Computed values

At the PBEsol level, Au3Cu2 (Immm) shows a bulk modulus of 166 GPa.
At the HISS level, Ti6Cu4In5Pb (Amm2) shows a volume of 17.3 Å³ per atom.